Calculated properties

r²SCAN predicts that Re at the (530)[001] Σ17 symmetric tilt GB in bcc Mo (solute on the roomiest Mo site, 0.87 nm² of boundary per solute atom) (remark: this method missed its lab check) has a segregation energy ΔE_seg from a bulk Mo substitutional site (negative if bound) of 0.05 eV.
r²SCAN predicts that titanium at the coincidence-lattice interface of molybdenum (110) with the nitrogen-terminated (111) face of TiN (1 solute per 0.98 nm², 14:13 surface unit cell match, twist angle 0.8°, TiN strain 0.2% and -2.7%) (remark: not checked against measurements; an idealized interface, with no sites tried inside the TiN) has an impurity segregation energy from substitutional solution in bulk molybdenum, energetically most favourable site (negative if bound) of -1.33 eV.
r²SCAN predicts that W at the Mo(110)/bcc Ta(110) coincidence interface (substituting on the most compressed Mo site, one solute atom per 0.63 nm², matched at 9:8 surface cells, rotated by 19.5°, Ta strained by 1.1% and 1.1%) (remark: not checked against measurements; an idealized interface, with no sites tried inside the Ta; an atom of the conductor has entered the other material) has a segregation energy ΔE_seg from a bulk Mo substitutional site (negative if bound) of 0.00 eV.
r²SCAN gives Ag at the coincidence interface of Mo(110) with Al-terminated α-Al2O3(0001) (substituting for Mo 0.4 Å from the interface plane, towards the Al2O3, one solute atom per 0.77 nm², matched at 11:4 surface cells, rotated by 7.1°, Al2O3 strained by 2.4% and -3.9%) (remark: not checked against measurements; an idealized interface, with no sites tried inside the Al2O3; the cell's two interfaces act on each other across the thin layer) a segregation energy ΔE_seg from a bulk Mo substitutional site (negative if bound) of -0.76 eV.
r²SCAN gives aluminum segregated at the Mo(110)∥Si-terminated 3C-SiC(111) coincidence interface (substituting on the most open Mo site, one solute atom per 0.84 nm², matched at 6:5 surface cells, rotated by 19.5°, SiC strained by 2.3% and 0.2%) (remark: not checked against measurements; an idealized interface, with no sites tried inside the SiC) a segregation energy ΔE_seg from a bulk Mo substitutional site (negative if bound) of 0.47 eV.
RPBE gives Al at the Mo(110)/α-quartz SiO2(0001) coincidence interface with O-terminated SiO2 (1 solute per 1.19 nm², 17:6 surface unit cell match, twist angle 4.7°, SiO2 strain -0.9% and -4.3%) (remark: not checked against measurements; an idealized interface, with no sites tried inside the SiO2; the partner has distorted) an impurity segregation energy from substitutional solution in bulk molybdenum, energetically most favourable site (negative if bound) of -0.69 eV.